Formula; Space group; Case; Method; Remark; Result
monoclinic NbSTe; Cm; at 6 GPa; HSE06; doubtful: the average over energy may be far from the value at the Fermi level itself, and can even change the other way; density of states within about 0.4 eV of the Fermi level 0.450 states/eV per atom
monoclinic intermetallic Ba2FeCu3Ga10; Cm; -; LDA; -; density of states within about 0.4 eV of the Fermi level 0.397 states/eV per atom
Sc2Co9Ga; P4/mmm; -; HSE06; -; "density of states within about 0.4 eV of the Fermi level 0.211 states/eV per atom; spin polarisation near the Fermi level 1.77 %; largest spin moment on one atom 1.683 μB"
rhombohedral intermetallic Mo6Pt7; R-3m; on the lattice of Ta6Pt7; AM05; -; density of states within about 0.4 eV of the Fermi level 0.951 states/eV per atom
BaAg2; Cmmm; -; PBEsol+D3; -; density of states within about 0.4 eV of the Fermi level 0.441 states/eV per atom
rhombohedral In7GaN5Sb3; R3m; -; r2SCAN+rVV10+SOC; -; density of states within about 0.4 eV of the Fermi level 0.207 states/eV per atom
monoclinic intermetallic Nb10Mo; C2/m; at 8 GPa; N12; -; density of states within about 0.4 eV of the Fermi level 1.277 states/eV per atom
monoclinic intermetallic MnRuPt2Ni2; P2/m; -; r2SCAN; -; "density of states within about 0.4 eV of the Fermi level 1.113 states/eV per atom; largest spin moment on one atom 3.549 μB"
orthorhombic intermetallic TaV2Ni6Mg3; Cmmm; -; BEEF-vdW; -; density of states within about 0.4 eV of the Fermi level 0.851 states/eV per atom
hexagonal calcium gold zinc antimonide (Ca2AuZn2Sb3); P63/mmc; at 0.5 GPa; HSE06; -; density of states within about 0.4 eV of the Fermi level 0.059 states/eV per atom
cubic molybdenum gold oxide (Mo4Au3O12); Im-3; -; PBEsol; -; density of states within about 0.4 eV of the Fermi level 0.313 states/eV per atom
monoclinic intermetallic Ta8Nb2Pd; C2/m; -1.6% uniaxial strain along [010]; EV93; -; density of states within about 0.4 eV of the Fermi level 0.961 states/eV per atom
orthorhombic niobium tungsten carbide (NbWC2); Pmm2; -; WC; -; density of states within about 0.4 eV of the Fermi level 0.529 states/eV per atom
hexagonal NbMoSeTe3; P-6m2; -2.25% uniaxial strain along [1-100], other dimensions held; rev-vdW-DF2; -; "density of states within about 0.4 eV of the Fermi level 0.559 states/eV per atom; energy relative to the unstrained cell 4.617 meV/atom; uniaxial stress, positive in tension -2.489 GPa"
orthorhombic Ag2ZnGeSe3Te; Ama2; -; r2SCAN; -; "density of states within about 0.4 eV of the Fermi level 0.351 states/eV per atom; energy relative to the Cm order 43.79 meV/atom"
trigonal ordered TiS0.2Se1.6Te0.2; P3m1; -; rev-vdW-DF2; -; density of states within about 0.4 eV of the Fermi level 0.422 states/eV per atom
orthorhombic Sr3Zn6Al3PbGe2; Fmm2; -; LDA; -; density of states within about 0.4 eV of the Fermi level 0.276 states/eV per atom
monoclinic VPtSe2Te2; Cm; spins parallel; r2SCAN+D3(BJ); -; "density of states within about 0.4 eV of the Fermi level 0.333 states/eV per atom; spin polarisation near the Fermi level 33.08 %; largest spin moment on one atom 1.200 μB"
orthorhombic Si; Cmcm; -; rev-vdW-DF2; doubtful; density of states within about 0.4 eV of the Fermi level 0.395 states/eV per atom
LuSe2; Pmmn; -1.5% uniaxial strain along [100]; BEEF-vdW; -; density of states within about 0.4 eV of the Fermi level 0.157 states/eV per atom
tetragonal intermetallic Y2Cu4Bi5; I4/mmm; -; LDA; -; density of states within about 0.4 eV of the Fermi level 0.340 states/eV per atom
VMnCo4Ga2; R3m; R3m order with 75% unlike pairs; r2SCAN; doubtful; "density of states within about 0.4 eV of the Fermi level 0.509 states/eV per atom; spin polarisation near the Fermi level 35.85 %; largest spin moment on one atom 3.302 μB; energy relative to the R-3m order with 100% unlike pairs 31.33 meV/atom"
trigonal InGa2NAs2; P3m1; -; PBEsol+D3(BJ); -; density of states within about 0.4 eV of the Fermi level 0.139 states/eV per atom
hexagonal intermetallic La5ZnPb3; P63/mcm; -; HSE06; -; density of states within about 0.4 eV of the Fermi level 0.842 states/eV per atom